First-principles data

Within transition-state theory on r²SCAN+rVV10, one NH3 molecule in SiO2 (amorphous, densified) (bottleneck geometry for a single cell: centre to nearest atom of the empty glass 1.74 Å, ring composition 8 Si and 8 O, shortest guest–glass separation H···O 1.82 Å) (remark: not checked against measurements; the glass is a bond-switching model; may hold only below about 10^5 Pa; one of the path's saddles is unconfirmed, so the barrier may be too low; a lower path may be missing; uncertain by an order of magnitude or more; a real film may be far more permeable) is found to have a log₁₀[P/(mol m⁻¹ s⁻¹ Pa⁻¹)] (that cell, dilute gas, 25 °C) of -34.4.
the gas-phase reaction AuMe(NH3) → AuMe + NH3 was studied in a collision-limit estimate on r²SCAN-D4//PBE0-D3(BJ) (remark: not checked against measurements), where its log10 of the upper-bound first-order rate constant (s⁻¹) in the high-pressure limit at 200 °C equals 3.6, its log10 of the upper-bound first-order rate constant (s⁻¹) in the high-pressure limit at 300 °C equals 5.9 and its log10 of the upper-bound first-order rate constant (s⁻¹) in the high-pressure limit at 400 °C equals 7.6.
Ag on Al's site in wurtzite AlN (space group P63mc) was studied in r2SCAN, where its nearest-neighbour distance dNN of Ag (neighbour: N), charge -2 equals 2.23 Å and its Ag displacement from the ideal lattice site, charge state -2 equals 0.13 Å.
Within LAK ΔSCF on r²SCAN geometries, an O atom (of a hydroxyl; neighbours Zn at 1.99 Å (which has 4 O), Zn at 2.13 Å (4 O), In at 2.29 Å (6 O); H at 0.989 Å; 0.99 Å from the defect) at interstitial H (charge +1; as a hydroxyl; nearest metals Zn at 2.5 Å, Zn at 2.5 Å, In at 2.7 Å, In at 2.9 Å and Zn at 3.1 Å) in indium zinc oxide (amorphous, 1 In per 2 Zn) (remark: a learned potential made the glass; includes a lasting rearrangement of the glass; without the cell's charged background, about 0.2 eV higher per unit of positive charge) is found to have an O 1s XPS binding energy shift vs. the mean over O atoms in the defect-free film of 2.00 eV.
Within r2SCAN, an interstitial N atom in Al3Li (space group Pm-3m) is found to have an Ω_rel (supercell size: 216 sites) of 2.4 Å³, a d_min(defect–Al) of 1.97 Å and a Bader charge of the N defect atom of -2.75 e.
Within LDA + Kubo-Greenwood on PBEsol geometries, non-crystalline Co80Si20 (melt-quenched, begun with parallel moments, atoms at rest) (remark: the same calculation in PBEsol missed its lab check on glasses; a learned potential made the glass) is found to have a residual resistivity of one spin channel alone (spin parallel to the starting moments) of 160 μΩ cm and a residual resistivity of one spin channel alone (spin antiparallel to the starting moments) of 250 μΩ cm.
Within r²SCAN+rVV10, the reaction P=O + NH3 → P(NH2)-OH of one molecule with one P=O bond in P2O5-SiO2 glass with an atomic ratio Si:P of 8:1 (model composition Si32P4O74) (for one 1.46 Å bond taken as typical, with the attacked P fourfold coordinated by O at 1.46, 1.55, 1.57 and 1.57 Å and the doubly bonded O 1-fold coordinated by P) (remark: the glass is a bond-switching model) is found to have a zero-point energy (ZPE) contribution to the transition state energy, referenced to the isolated molecule and the empty glass of -0.01 eV and a change in zero-point energy on reaction (from the free molecule and the empty glass) of 0.14 eV.
Within r²SCAN+rVV10, an otherwise bare amorphous Al2O3 slab carrying 9.9 adsorbed HCl per nm² (1.11 nm² slab cell) (remark: a rebuilt layer, which a real surface needn't reach; from a provisional projection; one patch of a glass that a learned potential made) is found to have a mean O–Al back-bond ICOHP on the unmodified surface (bonds that stay intact, surface O later lifted and bonded to 1 added H) of -4.53 eV and a mean post-modification ICOHP of the unbroken back bonds to aluminum for a lifted surface oxygen atom bonded to 1 of the added hydrogen atoms of -4.80 eV.
zinc blende AlN co-doped with 25% Ca and 25% Si on the cation sites (fully relaxed Al24Ca12Si12N48 supercell, one special quasi-random structure) was studied in PBEsol (remark: not checked against measurements), where its ΔE vs. wurtzite (B4) equals 108.2 meV per formula unit.
N bound to the Ir vacancy in IrSi (space group Pnma) (N coordinated by 3 Si and 1 Ir) was studied in r2SCAN (remark: rough, from a coarse k-mesh), where its trace of the relaxation volume tensor equals -2.7 Å³.
The reaction SiH4(g) + H* → SiH3* + H2(g) (exchange with a surface group; the molecule's Si atom gives one of its own H atoms to the leaving group, and takes the surface's) at a surface Si atom on Si(111) surface with H termination (in-plane supercell area 1.15 nm²) was studied in r²SCAN+rVV10 (remark: not checked against measurements), where its pre-reaction adsorption energy, negative when bound equals -0.12 eV, its reaction energy from separated reactants to separated products equals -0.18 eV, its ΔE_rxn from the separated reactants to the adsorbed products, prior to desorption equals -0.20 eV and its E_des (product) equals 0.02 eV.
Within r2SCAN, W_Ti in a-Ti38B25N37 (site average) (remark: not checked against measurements; a learned potential made the glass) is found to have a formation energy of the substitutional atom, bulk W and Ti references of 2.60 eV.
Within PBEsol on r²SCAN geometries, ruthenium interstitial in amorphous hydrogenated silicon, 10 at.% hydrogen (charge state -1, EF at midgap, averaged over the lowest-energy site of each cell) (remark: not checked against measurements; a learned potential made the glass; an electronic state is unsure; the glass settled further in some cells) is found to have a solution energy with respect to elemental bulk Ru of -0.67 eV and an E_sol vs. isolated Ru atom of -8.44 eV.
the 180° domain wall on (010) in polar orthorhombic (Pca21) ZrO2 (with the tetragonal pattern reversed and the polar layers in register, which is locally Pbca, strained across the polar axis by 0% along a and -1.5% along b) was studied in r2SCAN (remark: not checked against measurements), where its DW energy equals -29.4 mJ/m², its DW motion barrier, whole wall one step, O crossing the cation plane equals 166.9 mJ/m² and its ΔP_wall, oxygen crossing the cation plane equals 133.5 μC/cm2.
the capture of a free electron by vapor-phase Ni(CO)3(OH2) with dissociation to Ni(CO)3⁻ + H2O was studied in r²SCAN-D4//ωB97X-D3(BJ) (remark: not checked against measurements), where its 0 K thermochemical threshold energy equals -1.11 eV.
Within r²SCAN+rVV10, an inhibitor layer of butanethiol (bound by BuSH → C4H9S* + ½ H2) on molybdenum (110) surface with an ordered (2×1) oxygen adlayer in three-fold hollows at half-monolayer coverage (in-plane cell area 1.82 nm²) (remark: this method missed its lab check on layers' densities and losses) is found to have a maximum coverage before sites run out or added molecules gain over 1.3 eV less than the first of 5.0 molecules per nm².